DFT results

When MgHg2ZnTe4 (magnesium mercury zinc telluride) [Pmm2, orthorhombic] is calculated with HSE06 hybrid DFT, the calculated band-gap energy is 1.13 eV.

When wurtzite GaP [P6_3mc, hexagonal] (0.5 GPa) is calculated with r2SCAN meta-GGA, the static εr is 11.1. Experimentally, GaP (F-43m) at ambient pressure has a static permittivity of 11.2 (300 K).

When the Ti-V-Ir compound Ti4VIr3 [I4/mmm, tetragonal] is calculated with HSE06 hybrid DFT (remark: doubtful: it includes the strain energy of another functional's geometry), the formation enthalpy is -0.93 eV atom⁻¹.

We ran DFT (PBEsol) on Sb2Te2SeS [P-1] and found that its isotropic shear modulus μ (Hill approximation) is 11.61 GPa, its E_Hill is 29.71 GPa, its maximum phonon frequency at Γ (simulation cell) is 304.2 cm^-1, its enthalpy of mixing ΔH_mix from the C2/m end members SbTeSe and SbTeS is 2.256 meV/atom, its Hill-averaged Poisson ratio is 0.279 and its longitudinal sound velocity vl (polycrystalline) is 2.536 km s⁻¹.

We ran DFT (PBEsol) on W3TiCN3 [P4mm, tetragonal] and found that its calculated band-gap energy is 0.00 eV.

When the Y-Co-Ni-Sn compound YCo2Ni2Sn [Cmmm, orthorhombic] is calculated with DFT (PBEsol), the mean atomic volume is 14.7 A^3/atom.

We ran r2SCAN meta-GGA on the Ba-Zn-Ga-Al compound BaZnGa2Al [I-4m2, tetragonal] and found that its mean atomic volume is 22.1 A^3/atom.

We ran DFT (PBEsol) on the Mg-Lu-Cu-Ag compound MgLuCu3Ag [R3m, rhombohedral] and found that its elastic stiffness constant C33 is 178.8 GPa, its elastic stiffness constant C44 is 44.70 GPa, its Hill-averaged Poisson ratio is 0.301, its longitudinal sound velocity vl (polycrystalline) is 4.435 km s⁻¹, its polycrystalline transverse sound velocity is 2.364 km s⁻¹ and its elastic Debye temperature θD is 313.7 K.